First-principles data

- RbAgTe (space group P4/nmm): PET-OMAD-S (machine-learned potential) compression modulus 22 GPa
- MgTiCu4 (space group Cmmm): PET-OMAD-S (machine-learned potential) compression modulus 119 GPa
- Hf-Au compound HfAu3 (space group I4/mmm, no. 139): DFT (PBEsol) compression modulus 177 GPa
- Ca2GeS3 (space group P-3m1, no. 164): DFT (PBEsol) compression modulus 65 GPa
- V-Mo-Cu compound V2MoCu (space group P4/nmm, no. 129): MACE-MPA-0 (machine-learned potential) compression modulus 200 GPa
- indium aluminum gallium sulfide (In2AlGaS4) (space group I-42m, no. 121): PET-MAD-S 1.6 (machine-learned potential) compression modulus 38 GPa
- lanthanum scandium nitride (LaSc2N) (space group R-3m, no. 166): hybrid DFT (HSE06) compression modulus 66 GPa
- magnesium silver tin sulfide (MgAg2SnS4) (space group I-42m, no. 121): DFT (PBEsol) compression modulus 61 GPa
- barium zinc gallium germanide (BaZn2GaGe) (space group I-4m2, no. 119): PET-MAD-S 1.6 (machine-learned potential) compression modulus 53 GPa
- GaTaO4 (gallium tantalate) (space group Cmmm, no. 65): SevenNet-l3i5 (machine-learned potential) compression modulus 184 GPa
- BaSr2Ga3Sn3H3 (space group R3): DFT (PBEsol) compression modulus 43 GPa
- Ag-Ta-Nb-Mo compound AgTaNbMo3 (space group Cmm2, no. 35): DFT (PBEsol) compression modulus 215 GPa